Calculated properties

When an O atom (neighbours Ga at 1.81 Å (which has 4 O), Ga at 1.92 Å (5 O), In at 2.12 Å (6 O)) in amorphous In-Ga-Zn oxide (In:Ga:Zn = 2:3:1) (defect-free, quenched sample 1, 1 eV broadening, energy scale calibrated to ZnO's measured peak) is calculated with r²SCAN with a full core hole (remark: not checked against measurements; a learned potential made the glass), the X-ray absorption cross-section σ at O K-edge peak 1 of 4 is 0.91 Mb, the peak absorption cross section at the oxygen K edge (2nd peak out of 4) is 0.97 Mb, the oxygen K-edge X-ray absorption cross section at peak 3 of 4 is 0.36 Mb and the O K-edge XAS peak cross-section (peak 4 of 4) is 0.35 Mb.
We ran HISS on H interstitial near the Al2O3–Si(001) interface (0.1 Å into the Si from interface 1, the upper (001) face of Si against Al2O3, bonded to 1 O at charge +1, bonded to 1 Si at charge -1) (remark: one site in one model; the same calculation in HSE06 missed its lab check) and found that its +1/0 trap level above the silicon valence band edge is 0.65 eV and its 0/-1 trap level above the silicon valence band edge is 0.95 eV.
When the third intermediate in the aqueous cleavage of the Si-N bond of SiF3-NHBH2 (a cluster model of SiBN) by acid hydrolysis with H3O⁺ (3 further explicit waters, etchant at 1 mol/L, associative path; at this point: adduct) is calculated with B3LYP-D4/C-PCM, the d(Si–N) for the bond to the leaving group is 1.921 Å.
We ran r2SCAN on an In atom (bonded to 6 O; 3.74 Å from the defect) at an O vacancy holding two H (charge 0; as two H on metals; the missing O was bonded to 1 In and 2 Ga; nearest metals Ga at 2.0 Å, In at 2.0 Å, Ga at 2.4 Å, Ga at 3.0 Å and Ga at 3.2 Å) in amorphous InGaO_x (In/Ga = 1/5) (remark: not checked against measurements; a learned potential made the glass; with the core hole its sign may differ) and found that its In 1s binding energy shift in the initial-state approximation, relative to the In mean in the pristine film is -0.26 eV and its change in the atom's initial-state In 1s binding energy on introducing the defect is -0.16 eV.
We ran RPBE//r²SCAN+rVV10 on the reaction SiHCl3(g) → SiCl3* + H* (dissociative adsorption; SiCl3 goes to the Ge rest atom and H to the Ge adatom) at an adatom and the nearest rest atom (bare Ge and bare Ge) on unpassivated Ge(111)-2×2 surface with germanium adatoms (surface supercell of 1.66 nm²) (remark: r2SCAN+rVV10 missed its lab check on barriers) and found that its Ea (relative to the adsorbed state) is 0.82 eV, its TS energy vs. separated reactants is 1.03 eV, its reverse activation energy is 0.25 eV and its overall barrier height, largest energy difference between any state and a later, higher one is 1.03 eV.
When an O atom (bonded to 2 Si at 1.61 to 1.62 Å with an angle of 142°; 2.9 Å from the defect's centre; 2.4 Å into the amorphous SiO2 from the interface) at an O vacancy with added Cl (charge +1; 0.4 Å into the amorphous SiO2 from the interface) in a stack of a-SiO2-coated a-InGaZnO4 (model structure 2) is calculated with HSE06 ΔSCF (remark: atoms' shifts narrowly missed their lab check; one small model of the interface; includes a wider rearrangement of the stack), the O 1s core-level shift relative to the same atom in the defect-free structure is -0.51 eV.
We ran TASK on an O vacancy with added H near the interface of orthorhombic Hf0.5Zr0.5O2(100) on amorphous SiO2 (5.7 Å deep in a-SiO2, measured from interface 1) (remark: one site in one model; one charge is only metastable; the passivant doesn't stay bonded at the defect; its depth differs with its charge; the same calculation in HSE06 missed its lab check) and found that its Fermi energy, from the orthorhombic Hf0.5Zr0.5O2 VBM, at which charge states +2 and +1 are equally stable is -0.07 eV.
When the recoil ejection of F from the surface of initially bare Al(100), then modified (added F: 18.9 per nm²) (kick along the outward normal to the F atom, which has 1 F-Al bond to the surface and lies 0.01 Å below the highest atom, 1.27 nm² cell at 0 K) is calculated with r²SCAN molecular dynamics (remark: not checked against measurements), the estimated residual outward kinetic energy of F after escape, for a recoil energy of 9.075 eV is 0.20 eV and the estimated residual outward kinetic energy of F after escape, for a recoil energy of 10.41 eV is 1.95 eV.
When gaseous ScCl2(NMe3) (name: dichloro(trimethylamine)scandium) is calculated with ωB97M-V//ωB97X-D3(BJ) (remark: not checked against measurements; a ground state's spin is unsure), the adiabatic electron affinity is 0.15 eV.
We ran RPBE//r²SCAN+rVV10 on the ligand transfer F* + Hacac → acac* + HF, which hands acac to a top Sn atom (originally bonded to 5 O and 1 F) on rutile SnO2(110) fluorinated to a coverage of 9.3 F atoms/nm² (cell area 1.29 nm²) (remark: not checked against measurements; its electronic state is in doubt; sensitive to the slab's thickness) and found that its E_ads before reaction (negative = bound) is -0.21 eV.
When a surface Ta atom (bonded to 2 H and 10 Ta; level with the adsorbate-free surface's top heavy atom; one of 2 alike) beside reacted GeH4 (split into GeH (on Ta) and 3 × H (on Ta)) on adsorbate-free Ta (110) facet (surface coverage 0.81 nm⁻²) is calculated with RPBE ΔSCF on r²SCAN+rVV10 geometries (remark: its lab check passed, but had no case like this; other products may be lower), the Ta 4f7/2 core-level binding energy relative to EF (calibrated against one experimental peak) is 22.03 eV and the ΔEB(Ta 4f7/2) relative to the substrate line is 0.46 eV.
We ran r²SCAN+rVV10 on one chromium atom on an unsupported 1H-MoSe2 monolayer with two neighbouring columns of selenium removed (saddle-point geometry for through-sheet diffusion) and found that its deformation energy, E_def, of the 2D sheet is 0.56 eV.
We ran ωB97M-V//ωB97X-D3(BJ) on gaseous Ru(C2H4)(CO)4 (name: tetracarbonyl(ethylene)ruthenium) and found that its C 2p character of the added electron's orbital in the dissociated anion is 42 %, its Ru 4d character of the added electron's orbital in the dissociated anion is 20 %, its O 2p character of the added electron's orbital in the dissociated anion is 19 %, its C 2s character of the added electron's orbital in the dissociated anion is 9 %, its fraction of the fragmented anion's excess-electron orbital lying outside the occupied free-atom shells is 8 % and its rms radius of the added electron's orbital after fragmentation of the anion is 2.1 Å.
We ran harmonic transition-state theory on RPBE//rev-vdW-DF2 on the reaction Rh(CH2CHCH2)* → Rh(CH2CHCH)* + H* on Rh(100) and found that its log10 k_fwd (s⁻¹) at 200 °C is 9.8, its log10 k_fwd (s⁻¹) at 300 °C is 10.3, its log10 k_fwd (s⁻¹) at 400 °C is 10.7 and its log10 of the reverse rate coefficient in s⁻¹ per surface site at 300 °C, for unit coverages of the reacting species is 8.9.
When a surface Si atom (bonded to Si and 4 Ti, and to Ti of the adsorbate; level with the adsorbate-free surface's top heavy atom) beside reacted Ti(NEtMe)4 (split into C9H24N3Ti (on Si and Ti) and C3H8N (on Ti)) on bare C54-phase TiSi2(001) (surface coverage 0.64 nm⁻²) is calculated with r²SCAN+rVV10 (remark: the thin slab distorts; the surface is metastable, as it has a lower form; other products may be lower), the Si-Si bond distance is 2.46 Å, the smallest bonded Si–Ti distance is 2.61 Å, the Si-Ti bond length (max) is 2.82 Å and the d(Si–Ti_ads) is 2.67 Å.
We ran RPBE on r²SCAN geometries on Ni-site Ga in amorphous Ni55W45 (unweighted average over sites) (remark: not checked against measurements; a learned potential made the glass) and found that its substitutional energy with respect to bulk gallium and bulk nickel is -0.16 eV.
We ran PBEsol on r²SCAN+rVV10 geometries on a slab model of the monoclinic ZrO2 (-111) surface (P21/c, free-standing, 6 cation layers) (2 substitutional Ga (surface-layer Zr site) and 1 V_O per 44 Å² supercell, clean slab) (remark: the same calculation in r2SCAN+rVV10 missed its lab check) and found that its segregation energy per Ga atom from the film center, negative if favored is -0.708 eV per Ga.
When the reaction ScCp2* + H* → Sc(Cp)* + CpH* on Sc/Si-terminated ScSi(010) (axes c < a < b) is calculated with r²SCAN+rVV10//rev-vdW-DF2 (remark: this method puts whole depositions too far uphill), the reaction energy at infinite separation of the adsorbed species is 1.87 eV.
We ran HSE06 on the B–B complex (B(C)–B(Si)) in 3C-SiC (3C polytype, q = -1, S = 1/2, near-C3v symmetry) and found that its net spin magnetization summed over all B sites is 0.60 electrons, its net spin magnetization summed over all C sites is 0.28 electrons and its net spin magnetization summed over all Si sites is 0.12 electrons.
We ran HSE06 on the Zr–F complex (Zr(Si)–F(i)) in α-quartz SiO2 (space group P3221, No. 154) (charge 0, spin 1/2, about C1 symmetry, nucleus: Zr with 4 O at 1.91 to 2.16 Å and 1 F at 2.07 Å, part of the defect, 2.16 Å from the atom with the most spin) and found that its net spin within the atom's Voronoi cell is -0.009 electrons, its s-orbital spin population in the atom's PAW sphere is -0.003 electrons and its d contribution to the site's PAW-sphere spin magnetisation is -0.006 electrons.
We ran r²SCAN+rVV10 on a surface Si atom (bonded to 3 Si, and to C of the adsorbate; 2.0 Å below the adsorbate-free surface's top heavy atom) beside reacted AlMe2Cl (split into CH3AlBrCl (with Br from the slab, with no bond to the surface) and CH3 (on Si)) on Si(100)-(2×1):Br with Br–Si–Si–Br dimers (surface coverage 0.85 nm⁻²) (remark: other products may be lower) and found that its minimum Si–Si bond length is 2.36 Å, its longest Si–Si bond is 2.41 Å and its d(Si–C_ads) is 1.87 Å.
We ran harmonic transition-state theory on RPBE//rev-vdW-DF2 on the reaction Ru(CO)4* → Ru(CO)3* + CO* on Al-terminated RuAl(100) precovered with 5.6 CH3 per nm² (1.07 nm² cell) (remark: the layer rearranges into a higher form than its reference, and a lower one may exist; may be too fast, as any rise to the separated fragments isn't counted; the reactant is unbound in this method, so this means little) and found that its log10 k_fwd (s⁻¹) at 200 °C is 11.8, its log10 k_fwd (s⁻¹) at 300 °C is 12.0 and its log10 k_fwd (s⁻¹) at 400 °C is 12.1.
When a slab model of the antipolar orthorhombic Pbca HfO2 (201) surface (free-standing, 8 cation layers) (Miller indices referred to a 10.0 × 5.2 × 5.0 Å cell, 6 H2O adsorbed per 74 Å² surface cell on each side) is calculated with PBEsol on r²SCAN+rVV10 geometries (remark: not checked against measurements), the ΔE vs. bulk m-phase (P21/c) and free H2O at 0 K is -13.2 meV per cation and the bulk energy difference ΔE, parent phase minus monoclinic (P21/c) phase is 42.3 meV per cation.
We ran LC-ωPBE-D3(BJ)/SMD//B3LYP-D4 on the reaction of the F⁻ anion with SiF3–OSi(OH)3 (model compound for SiO2) that cleaves the Si–O linkage in water (+1 explicit H2O, [etchant] = 1 M, associative route) (remark: this method missed its lab check; with so few waters the separated reactants lie too high, so the etchant seems too reactive) and found that its ΔGRC relative to isolated reactants (T = 25 °C) is -14.9 kJ mol⁻¹, its free energy of the Si–F bond-forming transition state TS1 relative to the isolated reactants at 25 °C is -11.3 kJ mol⁻¹, its ΔG(INT1, adduct) at 25 °C relative to separated reactants is -69.3 kJ mol⁻¹, its G(TS2) − ΣG(isolated reactants) for the Si–O bond-forming step at 25 °C is -46.5 kJ mol⁻¹, its free energy of intermediate 2 (an adduct) with respect to the isolated reactants at 25 °C is -57.5 kJ mol⁻¹ and its Gibbs free energy of TS3 (Si-O bond cleavage and H transfer) relative to the separated reactants at 25 °C is -0.6 kJ mol⁻¹.